Calculated properties

## Cu5SrP2 (No. 71)
r2SCAN results
ε2^inter(3 eV): 10
ε2^inter(5 eV): 7.4

## Sb4As2Se3 (No. 12), 121Sb Mössbauer spectrum
r²SCAN+rVV10 results
average isomer shift relative to InSb: -5.40 mm/s

## NpLaSr2O6 (No. 14)
r²SCAN+U results
5f-projected electron count per Np site in the occupied bands: 3.6
occupied Np 5f band centre relative to the VBM: -1.64 eV
2p-projected electron count per O site in the occupied bands: 4.9
occupied O 2p band centre relative to the VBM: -2.83 eV

## TiCrMgS4 (No. 74)
r2SCAN results
3d-projected electron count per Cr site in the occupied bands: 4.6
occupied Cr 3d band center relative to the Fermi level: -3.11 eV
3d-projected electron count per Ti site in the occupied bands: 2.6
occupied Ti 3d band center relative to the Fermi level: -2.85 eV
3p-projected electron count per S site in the occupied bands: 4.9
occupied S 3p band center relative to the Fermi level: -3.87 eV

## Bi2SnIn2 (No. 12)
r²SCAN+rVV10 results
average QTAIM charge of In: 0.14 e
average QTAIM charge of Sn: -0.02 e
average QTAIM charge of Bi: -0.13 e

## PdIrMg4La2 (No. 38)
r2SCAN results
ε2^inter(3 eV): 12
ε2^inter(5 eV): 5.0

## PuPdSr2O6 (No. 148)
r2SCAN results
conduction-band effective mass: 0.62 m_0

## Ni2RuRh2 (P-3m1)
HSE06 results
theoretical electronic band gap: 0.00 eV